Simulation summary

* HfZrO4 [#7], O-site F next to the H interstitial (F_{O}–H_{i}), O site, 1 Hf + 2 Zr neighbours at a mean 2.11 Å, net moment 1 μB at charge -1 and 0 μB at charge -2: DD-r2SCAN (remark: one charge is never the lowest (negative U); the host also self-traps holes; such values missed their lab check) vertical PL energy, valence band hole captured by the defect at q = -2 4.08 eV